Simulation summary

formula & space group & theory & bulk modulus K [GPa] \\
\hline
MgZnCd2Te2Se2 & Cm & PBEsol & 47 \\
AlGa$_{4}$BSb$_{6}$ & P3m1 & PBEsol & 57 \\
TlHSe & P-1 & rVV10 & 11 \\
Al$_{2}$Ga$_{3}$As$_{4}$Sb & Cm & PET-MAD-S 1.6 (machine-learned potential) & 62 \\